At the r2SCAN level, hexagonal WTaHf3Si3N (11-22) (P-6c2, No. 188) shows a surface energy of 2.2 J/m².